Calculated properties

Crystal, Case, Functional, Remark, Most stable charge state over the full E_F range of the a-InGaZnO4 bandgap [e]
Ga-site Al with added F close to the a-HfO2/a-InGaZnO4 interface, "a-InGaZnO4 side of interface 1, d = 6.4 Å", r²SCAN, one site in one model; shallow levels aren't counted, -1